First-principles data

Ba2ZnSn2 (C2/m, No. 12) by r2SCAN → resistivity times mean free path along worst axis 452 ×10⁻¹⁶ Ω m²
NiPd4Au3 (I4/mmm, No. 139) by r2SCAN → resistivity times mean free path along worst axis 12.6 ×10⁻¹⁶ Ω m², spin polarisation of current 32 %
Ba6PS2At3 (C2/m, No. 12) by r²SCAN+rVV10 → resistivity times mean free path along worst axis 58.5 ×10⁻¹⁶ Ω m²
Mg2AgAl (Amm2, No. 38) by r2SCAN → resistivity times mean free path along worst axis 16.8 ×10⁻¹⁶ Ω m²
EuMoON2 (P1) by r2SCAN → resistivity times mean free path along worst axis 106 ×10⁻¹⁶ Ω m², spin polarisation of current -64 %
Mg3InGa4 (Pmma, No. 51) by r2SCAN → resistivity times mean free path along worst axis 11.6 ×10⁻¹⁶ Ω m²
BaCa3Au4 (P4/mmm) by r2SCAN → resistivity times mean free path along worst axis 13.4 ×10⁻¹⁶ Ω m²
Ta4Nb5Au (P4/mmm, No. 123) by r2SCAN → resistivity times mean free path along worst axis 12.5 ×10⁻¹⁶ Ω m²